First-principles data

Task: estimate the PBE+D3(BJ) result for Li4AgI5 (space group R-3m) (remark: doubtful: it includes the strain energy of another functional's geometry).
Answer: enthalpy of formation -1.2 eV/atom

Task: estimate the Stillinger-Weber (force field) result for CdS₂Zn (space group P3m1, trigonal) (lattice fixed to that of CdZnSe₂).
Answer: G_Hill 36.32 GPa, modulus of elasticity (Hill average) 88.37 GPa, elastic constant C11 106.2 GPa, elastic constant C12 29.90 GPa, elastic constant C13 22.88 GPa and elastic constant C33 104.2 GPa